crystal & symmetry & case & theory & remark & result & experiment \\
\hline
β-silicon nitride & - & Sn atom occupying a Si lattice site, q = -2, Sn relaxed off-site to a vacancy–interstitial-like geometry, no electron–phonon scattering, defect density 1e20 cm⁻³ & PBEsol (partly with r2SCAN force constants) + T-matrix and Boltzmann transport & the same calculation in r2SCAN missed its lab check on dopants that give free carriers; the defect's scattering is probably a little low; this method makes the pure crystal's conductivity far too high & mode-averaged phonon-defect scattering rate at 2 THz with only the interatomic force constants (IFCs) perturbed 1.6 ns⁻¹; mode-averaged phonon-defect scattering rate at 3 THz with only the interatomic force constants (IFCs) perturbed 19 ns⁻¹; mode-averaged phonon-defect scattering rate at 4 THz with only the interatomic force constants (IFCs) perturbed 22 ns⁻¹; mode-averaged phonon-defect scattering rate at 6 THz with only the interatomic force constants (IFCs) perturbed 160 ns⁻¹; mode-averaged phonon-defect scattering rate at 8 THz with only the interatomic force constants (IFCs) perturbed 190 ns⁻¹; mode-averaged phonon-defect scattering rate at 12 THz with only the interatomic force constants (IFCs) perturbed 160 ns⁻¹ & - \\
N-doped tetragonal (P42/nmc) ZrO2 with N on 3.12% of anion sites and charge-compensating O vacancies on 1.56% of O sites & - & constrained to polar-phase (111) (ε_biaxial = +2%), own most stable orientation, Zr32O61N2 per cell & DFT-r2SCAN & the same calculation in r2SCAN+rVV10 missed its lab check; the tetragonal cell is distorted, and is tetragonal only on average; functionals disagree widely & average low-frequency dielectric constant at constant strain 33.4; out-of-plane static permittivity at fixed strain, fourfold axis about 55° from the film normal 29.1; minimum principal static dielectric constant (clamped, constant strain) 19.7; intermediate principal value of the clamped static dielectric tensor 34.8; largest principal static dielectric constant at fixed strain 45.7 & - \\
dihafnium silicide & I4/mcm, tetragonal & V_Hf-V_Si divacancy & RPBE & the same calculation in r2SCAN missed its lab check on diffusion in compounds & effective energy of formation of the defect at 300 °C, stoichiometric crystal 5.57 eV & - \\
single Cu adatom on the Co_0.75Ta_0.25 top layer of Co(0001) & - & - & RPBE & the added element's arrangement is assumed & adatom–Co bond length (shortest) at the lowest-barrier diffusion transition state 2.29 angstrom; z_TS − z_top(clean) for the lowest-barrier hop 1.90 angstrom; q_Bader(TS), lowest-barrier hop -0.06 e; magnitude of the adatom's Hirshfeld magnetic moment (spin only) at the easiest hop's transition state 0.00 Bohr magnetons & - \\
surface reaction SiHOH_ads → SiOH_ads + H_ads on single-crystal Mo(111) & - & - & optB88-vdW//rev-vdW-DF2 & not checked against measurements & reaction energy for separately adsorbed reactants and products -0.24 eV & - \\
diamond (carbon) & - & substitutional Zr dopant, charge q = 0, n_def = 1×10²⁰ cm⁻³ & HSE06 (partly with r2SCAN force constants) + T-matrix and Boltzmann transport & the same calculation in r2SCAN missed its lab check; from a small supercell, whose images affect the defect strongly & phonon thermal conductivity at 300 K with the defect's mass mismatch but unchanged force constants 610 W m⁻¹ K⁻¹; κ_lat at 300 K with the defect modeled as a pure force-constant perturbation 799 W m⁻¹ K⁻¹ & - \\
Mo_i in amorphous Si2N2O & - & q = +2 e, Fermi level in mid-gap, arithmetic mean over the global-minimum sites of the cells & DD-PBE0 on r2SCAN geometries & not checked against measurements; a learned potential made the glass; the guest binds to a flaw of the glass in some cells & dissolution energy with respect to a free Mo atom -1.47 eV & - \\
cristobalite-like germanium diselenide & I-42d, tetragonal & interstitial P atom & r2SCAN+rVV10 with HSE06 band edges & a lower state may be missing; a charge may not be stable & zero-phonon line (ZPL) for electron capture at q = 0 1.35 eV; lattice relaxation energy for electron capture by the 0 charge state 0.67 eV; average vibrational quantum for electron capture by a centre of charge 0 11 meV; HR factor S, lower limit (e⁻ capture, charge state 0) 58.2; classical CC-diagram barrier to nonradiative electron trapping by a defect of charge 0 0.17 eV; emission linewidth at 300 K for electron capture by the 0 charge state 0.44 eV & - \\
aqueous [ZrF(OH)4(H2O)]⁻ & - & distorted octahedral, singlet & ωB97M-V/SMD//B3LYP-D4 with no outer waters & - & q_IAO(Zr) 1.71 e; intrinsic atomic orbital (IAO) partial charge of the F ligand -0.65 e; average intrinsic atomic orbital (IAO) charge per OH ligand -0.55 e; aqua ligand charge (IAO) 0.14 e; partial charge on the most positive H atom from intrinsic atomic orbital analysis 0.429 e & - \\
InGaZnO4 (amorphous, low density, 5.53 g/cm³) & - & Zn atom (bonded to 4 O; 2.54 Å from the defect) at interstitial H (charge -1; as a hydroxyl; nearest metals Zn at 2.5 Å, Zn at 2.5 Å, Zn at 2.7 Å, Zn at 3.2 Å and Zn at 3.6 Å) & DFT-r2SCAN & such values missed their lab check; a learned potential made the glass; it may ionize in a larger cell; metals trap two of the electrons, and in HSE06 such forms are almost never as stable as charge +1; includes a lasting rearrangement of the glass & ⁶⁷Zn quadrupole coupling C_Q (eQV_zz/h) 22.6 MHz; asymmetry parameter η of the electric field gradient tensor 0.53 & - \\
O2 at the S site of a free-standing CdI2-type (1T) ZrS2 monolayer & - & - & DFT-HSE06 & the defect holds the carrier little better than the perfect sheet does; the same atoms are lower as another defect; one charge is never the lowest in HSE06 (negative U); such values missed their lab check & (+1/0) thermodynamic transition level above the valence band edge -0.17 eV; (+1/0) thermodynamic transition level below the conduction band edge 2.23 eV; vacuum-aligned ε(+1/0) -7.28 eV & - \\
surface reaction CH2CHCHCHO* + O* ⟶ CH2CHCHCO* + OH* on the Ir(211) slab & - & - & optB88-vdW//rev-vdW-DF2 & not checked against measurements & reaction energy for separately adsorbed reactants and products 0.30 eV & - \\
4H-SiC & P63mc & interstitial Pt, net spin 1 μB at charge +1 and 0 μB at charge 0 & DFT-HSE06 & - & (+1/0) thermodynamic transition level above the valence band edge 1.05 eV; (+1/0) thermodynamic transition level below the conduction band edge 2.09 eV & - \\
regular network Zr-O bond near the interface of a-SiO2 with an a-ZrO2 overlayer & - & 2.1 Å into the amorphous ZrO2 from interface 1, total charge 0, reaction: Zr-O + H2 → Zr-H + H-O & RPBE + transition-state theory with a kT/h prefactor & one path at one site in one model; not checked against measurements & log10 of the forward rate constant (s⁻¹) from the ZPE-corrected barrier at 125 °C -16.9; log10 of the forward rate constant (s⁻¹) from the ZPE-corrected barrier at 400 °C -4.5; log10 of the reverse-reaction rate per second with zero-point vibrational energy correction, 125 °C 10.2; log10 of the reverse-reaction rate per second with zero-point vibrational energy correction, 400 °C 11.5 & - \\
sodium- and gallium-codoped wurtzite ZnO, with 25% and 25% of cation sites occupied, respectively & - & no applied stress, one SQS realization with cell contents Zn24Na12Ga12O48, uniformly poled (one domain) & DFT-HSE06 & not checked against measurements & piezoelectric tensor element e33 1.13 C/m²; piezoelectric tensor element e31 -0.37 C/m²; piezoelectric tensor element e15 -0.30 C/m²; e31,f -0.90 C/m² & - \\
monolayer SnSe in the SnS structure & - & initially polar structure relaxed at +4% armchair strain and fixed zigzag cell length & DFT-PBEsol & not checked against measurements & VBM relative to the vacuum level above -4.373 eV; conduction band minimum relative to the top vacuum level -3.601 eV & - \\
amorphous-phase Ru2Si & - & quenched from the melt & LDA on PBEsol geometries & a learned potential made the glass & density of states at the Fermi energy N(E_F) 0.78 states/(eV atom); energy above the Pnma crystal 0.177 eV/atom & - \\
non-crystalline In-Zn oxide of metal composition In:Zn = 5:1 & - & H atom (neighbours Zn at 1.85 Å (which has 3 O), In at 1.87 Å (5 O); nearest O at 2.60 and 2.68 Å; H at 2.28 Å) at an O vacancy holding two H (charge 0; as two H on metals; the missing O was bonded to 4 In and 1 Zn; nearest metals Zn at 1.7 Å, In at 2.4 Å, In at 2.6 Å, In at 2.7 Å and In at 2.7 Å) & DFT-r2SCAN & such values missed their lab check, which had only other elements; a learned potential made the glass & ²H quadrupole coupling constant C_Q 0.037 MHz; asymmetry parameter η of the electric field gradient tensor 0.62 & - \\
gas-phase dissociation Mo(NtBu)F2⁻ → MoF2 + NtBu⁻ & - & - & ωB97M-V//ωB97X-D3(BJ) & not checked against measurements & energy of dissociation at 0 K 5.79 eV & - \\
thermal CoSi ALD on Co/Si-terminated CoSi(100) using the pulse sequence Co(iPr-dad)2/SiH4/H2 & - & doses: 10 Pa for 2 s then 100 Pa for 10 s then 100 Pa for 10 s, with 5 s purges, iPr-dad: 1,4-diisopropyl-1,4-diazabutadiene & a mean-field microkinetic model on rev-vdW-DF2 (worse than guessing on published processes) & this model missed its lab check; growth from the precursor alone may be false; the model has no sink for the precursor's carbon, so any that stays limits growth; no growth of CoSi, with solid Si3N4 favoured; that may be false, as this functional puts deposition too far uphill & net Co gain per ALD cycle at a substrate temperature of 100 °C 0.061 atoms/nm²; net Si gain per ALD cycle at a substrate temperature of 100 °C 0.12 atoms/nm² & - \\
gas-phase dissociation nBuSH⁻ (in loosely held pieces) → nPr + CH2SH⁻ & - & parent molecule: 1-butanethiol & ωB97M-V//ωB97X-D3(BJ) & not checked against measurements; the ion is at best metastable & energy of dissociation at 0 K 2.34 eV & - \\
elementary step CHCC* → CH* + C2* on IrAl(110) with mixed Al/Ir termination & - & - & optB88-vdW//rev-vdW-DF2 & not checked against measurements & reaction energy for separately adsorbed reactants and products -0.18 eV & - \\
VSi2 & P6222 & (10-10) surface, outer planes as cut: V/Si2/Si/V2 at depths of 0.0/0.6/1.3/2.0 Å & RPBE//rev-vdW-DF2 & not checked against measurements & electron work function 3.68 eV & VSi2 (P6222): work function 3.2 eV (298 K) \\
an isolated pair of neutral Rb and In atoms & - & lowest electronic state found, classical scattering by the repulsive part of the potential, by centre-of-mass energy & scalar-relativistic r2SCAN & not checked against measurements & momentum-transfer cross section at 100 eV 5.19 Å²; momentum-transfer cross section at 300 eV 3.20 Å²; momentum-transfer cross section at 1000 eV 1.79 Å²; momentum-transfer cross section at 3000 eV 0.937 Å² & - \\